rev-vdW-DF2 gives CH<sub>3</sub>O adsorbed on the Mo(321) surface precovered with 3.6 × 10^14 N(CH<sub>3</sub>)<sub>2</sub>/cm² (lateral cell area: 1.11 nm²) a minimum bond length from adsorbed-species oxygen to surface molybdenum of 2.12 angstrom, a r(C–H) within the adsorbate of 1.10 angstrom and a r(C–O) within the adsorbate of 1.44 angstrom.